Simulation summary

GaN (gallium nitride), Mg_{Ga}-Be_{Ga} pair, charge -1, spin 1/2, about C1 symmetry, nucleus: N with 1 Be at 1.83 Å and 3 Ga at 1.94 to 1.96 Å, 2.79 Å from the atom with the most spin; PBEsol on HSE06 geometries; isotropic ¹⁴N hfcc: 10.1 MHz; ¹⁴N anisotropic hyperfine constant b (A∥ = a + 2b): 5.44 MHz; spin-up minus spin-down electron count in the atom's Voronoi cell: 0.109 electrons
AlN (aluminum nitride), Be_{Al}-Be_{Al} pair, charge -1, spin 1/2, about Cs symmetry, nucleus: N with 1 Be at 1.77 Å and 2 Al at 1.88 Å, with the most spin; HSE06; isotropic ¹⁴N hfcc: 21.5 MHz; ¹⁴N anisotropic hyperfine constant b (A∥ = a + 2b): 35.6 MHz; e²Qq/h (¹⁴N): 5.80 MHz; EFG asymmetry parameter η: 0.02; spin-up minus spin-down electron count in the atom's Voronoi cell: 0.777 electrons; Ns↑ − Ns↓ in the atom's PAW sphere: 0.017 electrons
β-Si3N4 (P63/m), Ge on Si's site next to Hf on Si's site, charge -1, spin 1/2, about C1 symmetry, nucleus: N with 3 Si at 1.72 to 1.76 Å, 3.18 Å from the atom with the most spin; DD-PBE0 on HSE06 geometries (remark: this charge is never the stable one); isotropic ¹⁴N hfcc: 34.3 MHz; ¹⁴N anisotropic hyperfine constant b (A∥ = a + 2b): 1.82 MHz; e²Qq/h (¹⁴N): -2.09 MHz; spin-up minus spin-down electron count in the atom's Voronoi cell: 0.064 electrons
hexagonal boron nitride, Mg_{B}-C_{N} pair, at the measured lattice, charge +1, spin 1/2, about Cs symmetry, nucleus: N with 3 B at 1.44 to 1.45 Å, 2.45 Å from the atom with the most spin, mean of 2 alike, the lower in isotropic coupling's size of 2 such; PBEsol on HSE06 geometries; isotropic ¹⁴N hfcc: 4.53 MHz; ¹⁴N anisotropic hyperfine constant b (A∥ = a + 2b): 1.88 MHz; e²Qq/h (¹⁴N): -0.12 MHz; spin-up minus spin-down electron count in the atom's Voronoi cell: 0.030 electrons
sinoite (disilicon dinitride oxide), O_{N}-B_{Si} pair, charge +1, spin 1/2, about C1 symmetry, nucleus: N with 1 B at 1.55 Å and 2 Si at 1.82 to 1.84 Å, with the most spin; DD-PBE0 on HSE06 geometries; isotropic ¹⁴N hfcc: 34.4 MHz; ¹⁴N anisotropic hyperfine constant b (A∥ = a + 2b): 40.2 MHz; e²Qq/h (¹⁴N): 4.01 MHz; spin-up minus spin-down electron count in the atom's Voronoi cell: 0.833 electrons
monoclinic hafnium oxide (P2_1/c), N_{O}-Ba_{Hf} pair, charge +2, spin 1/2, on the O site with 3 Hf at a mean 2.08 Å, about C1 symmetry, nucleus: N with 2 O at 1.34 to 1.36 Å, 2 Hf at 2.26 to 2.67 Å and 1 Ba at 2.85 Å, part of the defect and with the most spin; HSE06; isotropic ¹⁴N hfcc: 49.3 MHz; ¹⁴N anisotropic hyperfine constant b (A∥ = a + 2b): 39.1 MHz; e²Qq/h (¹⁴N): 5.19 MHz; EFG asymmetry parameter η: 0.40; spin-up minus spin-down electron count in the atom's Voronoi cell: 0.625 electrons; Ns↑ − Ns↓ in the atom's PAW sphere: 0.024 electrons